Within HSE06 hybrid DFT, Cu$_{2}$ZnGaTe$_{4}$ (copper zinc gallium telluride) [C2, monoclinic] (remark: doubtful: it includes the strain energy of another functional's geometry) is found to have a total energy with respect to the I$\bar{4}$2m-ordered phase of -0.770 meV per atom.

Within HSE06+D3, C$_{18}$H$_{8}$N$_{4}$O$_{2}$ [C2/m, monoclinic] (pressurized to 6 GPa) (remark: doubtful) is found to have an average electron effective mass of 1.46 m0.

BaLa$_{5}$S$_{8}$ (barium lanthanum sulfide) [I$\bar{4}$, tetragonal] was studied in r2SCAN+D4, where its mean atomic volume equals 24.5 Å^3/atom.

AuAlSnSe$_{4}$ (gold aluminum tin selenide) [I$\bar{4}$, tetragonal] was studied in r2SCAN meta-GGA (remark: doubtful), where its hole effective mass (harmonic mean over directions) equals 0.623 m0.